Computed values

SrZn2In (R3m), neutral B interstitial, 32-atom cell
functional: HSE
density of states N(E) averaged over approximately E_F ± 0.4 eV: 0.395 states/eV per atom

PdF5 (C2/c, No. 15)
functional: LDA
density of states N(E) averaged over approximately E_F ± 0.4 eV: 0.901 states/eV per atom

ScCo4Al8 (I4/mmm, No. 139)
functional: TM
density of states N(E) averaged over approximately E_F ± 0.4 eV: 0.682 states/eV per atom

Mg3LaAl8 (P3m1, No. 156), Ge_Al (site 1 of 4), 4.17% Ge doping
functional: GGA-PBEsol
density of states N(E) averaged over approximately E_F ± 0.4 eV: 0.430 states/eV per atom

Ni5Cu2Ga (I4/mmm, No. 139)
functional: r2SCAN+rVV10
density of states N(E) averaged over approximately E_F ± 0.4 eV: 0.711 states/eV per atom
spin polarization ratio near the Fermi energy: -42.43 %
maximum local spin moment: 0.552 Bohr magnetons

Zr8N7 (C2/m), neutral N interstitial, 30-atom cell
functional: HSE
density of states N(E) averaged over approximately E_F ± 0.4 eV: 0.287 states/eV per atom

ZrNi3Zn2 (P-3m1, No. 164), In_Zn (next to 8 Ni), 6.25% In doping
functional: HSE
density of states N(E) averaged over approximately E_F ± 0.4 eV: 0.486 states/eV per atom

ErPd2Si2 (I4/mmm, No. 139)
functional: BEEF-vdW
density of states N(E) averaged over approximately E_F ± 0.4 eV: 1.191 states/eV per atom
spin polarization ratio near the Fermi energy: -56.42 %
maximum local spin moment: 2.499 Bohr magnetons
expt.: ordered moment 8.8 μB (for Er)

La2Pd4GeAs3 (P-4m2, No. 115), neutral As_i, periodic cell with 30 atoms
functional: r²SCAN
density of states N(E) averaged over approximately E_F ± 0.4 eV: 0.389 states/eV per atom

BaIn2Sb (P4mm, No. 99)
functional: r2SCAN+SOC
density of states N(E) averaged over approximately E_F ± 0.4 eV: 0.260 states/eV per atom

BaPd3Ga4 (P4/mmm, No. 123), Au_Pd (8-fold site), 16.7% Au doping
functional: GGA-PBEsol
density of states N(E) averaged over approximately E_F ± 0.4 eV: 0.440 states/eV per atom

BaRhCu2 (R3m, No. 160), neutral V_Ba, periodic cell with 32 atoms
functional: HSE12
remark: doubtful: the average over energy may be far from the value at the Fermi level itself, and can even change the other way
density of states N(E) averaged over approximately E_F ± 0.4 eV: 0.353 states/eV per atom

SnGePbSi5 (Cm, No. 8), neutral V_Sn, periodic cell with 32 atoms
functional: GGA-PBEsol
density of states N(E) averaged over approximately E_F ± 0.4 eV: 0.270 states/eV per atom

MgSc3S (Pm-3m, No. 221), Se_S, 12.5% Se doping
functional: HSE
density of states N(E) averaged over approximately E_F ± 0.4 eV: 0.582 states/eV per atom

beta-Ti3Au (Pm-3n), W substituting for Au, 25% W
functional: MS2
density of states N(E) averaged over approximately E_F ± 0.4 eV: 1.236 states/eV per atom

V2W (P63/mmc)
functional: LDA
density of states N(E) averaged over approximately E_F ± 0.4 eV: 0.854 states/eV per atom

Rh5Sn3 (Cmmm), Ag substituting for Rh (next to 6 Rh and 6 Sn), 1 in 20
functional: GGA-PBEsol
density of states N(E) averaged over approximately E_F ± 0.4 eV: 0.500 states/eV per atom

MgRhPdZn (F-43m, No. 216), Ca_Mg, 1/8 substitution
functional: GGA-PBEsol
density of states N(E) averaged over approximately E_F ± 0.4 eV: 0.314 states/eV per atom

YbAgBi (P6_3mc, No. 186), In_Bi, 1/12 substitution
functional: GGA-PBEsol
remark: doubtful: the average over energy may be far from the value at the Fermi level itself, and can even change the other way
density of states N(E) averaged over approximately E_F ± 0.4 eV: 4.752 states/eV per atom

CsTi5Se8 (C2/m), Br substituting for Se (site 3 of 4), 1 in 16
functional: HSE
density of states N(E) averaged over approximately E_F ± 0.4 eV: 0.333 states/eV per atom

NbIr3 (Pm-3m)
functional: HSE12s
density of states N(E) averaged over approximately E_F ± 0.4 eV: 0.255 states/eV per atom

Pt2CuAl3 (P-4m2, No. 115), neutral V_Al (next to 5 Al, 1 Cu and 4 Pt), periodic cell with 24 atoms
functional: HSE12
density of states N(E) averaged over approximately E_F ± 0.4 eV: 0.303 states/eV per atom

HfPd3 (R-3m)
functional: GGA-PBEsol
density of states N(E) averaged over approximately E_F ± 0.4 eV: 0.203 states/eV per atom

La4AlSbS2 (P2/m, No. 10)
functional: HSE
density of states N(E) averaged over approximately E_F ± 0.4 eV: 0.392 states/eV per atom

Hf3N (P6322)
functional: HISS
density of states N(E) averaged over approximately E_F ± 0.4 eV: 0.240 states/eV per atom

Ti5Ta2Pd (Fmm2, No. 42), neutral O_i, periodic cell with 32 atoms
functional: r²SCAN
density of states N(E) averaged over approximately E_F ± 0.4 eV: 1.165 states/eV per atom

V2Ru (P-3m1, No. 164)
functional: GGA-PBEsol
remark: doubtful: the average over energy may be far from the value at the Fermi level itself, and can even change the other way
density of states N(E) averaged over approximately E_F ± 0.4 eV: 0.731 states/eV per atom

Pd2Se3 (R-3c, No. 167), neutral V_Pd, periodic cell with 30 atoms
functional: HSE
density of states N(E) averaged over approximately E_F ± 0.4 eV: 0.396 states/eV per atom

Cu4In3Sn3Bi2 (Cm, No. 8)
functional: r²SCAN
density of states N(E) averaged over approximately E_F ± 0.4 eV: 0.359 states/eV per atom

Zr6TiC7 (R-3m), neutral N interstitial, 42-atom cell
functional: r²SCAN
density of states N(E) averaged over approximately E_F ± 0.4 eV: 0.192 states/eV per atom

La4Ni3Bi8 (P-4m2)
functional: LDA
density of states N(E) averaged over approximately E_F ± 0.4 eV: 0.668 states/eV per atom

Mo12PtAg2Al (P2/m, No. 10), neutral V_Mo (next to 2 Ag, 1 Al, 10 Mo and 1 Pt), periodic cell with 32 atoms
functional: HSE
density of states N(E) averaged over approximately E_F ± 0.4 eV: 0.595 states/eV per atom